DFT results

amorphous In-Ga-Zn-O (In:Ga:Zn = 2:1:1), O atom (bonded to 2 In, 1 Ga and 1 Zn; 2.97 Å from the defect) at an O vacancy holding two H (charge +2; as one H on metal and a hydroxyl; the missing O was bonded to 3 In and 1 Zn; nearest metals Zn at 1.8 Å, In at 2.1 Å, In at 2.4 Å, In at 2.4 Å and Ga at 3.8 Å) by HSE06 on r2SCAN geometries (remark: such values missed their lab check; a learned potential made the glass) → ¹⁷O C_Q -2.07 MHz
a-InGaZnO₄, O atom (bonded to 1 In and 2 Ga; 3.89 Å from the defect) at interstitial H (charge -1; as a hydroxyl; nearest metals Zn at 2.3 Å, Ga at 2.3 Å, Ga at 2.5 Å, Ga at 2.6 Å and Zn at 2.9 Å) by r2SCAN meta-GGA (remark: such values missed their lab check; a learned potential made the glass; it may ionize in a larger cell; metals trap two of the electrons, and in HSE06 such forms are almost never as stable as charge +1) → ¹⁷O C_Q 4.63 MHz, electric field gradient asymmetry parameter 0.34